{"formula": "BiAlTe", "sg": "Pnma", "xc": "r²SCAN+rVV10", "volume [Å³/atom]": 31.9}